According to r2SCAN meta-GGA, Y3Ir2Ge4 [C2/m] has a real part of the relative permittivity at 633 nm of 4.4 and an ε_2 at 633 nm of 16.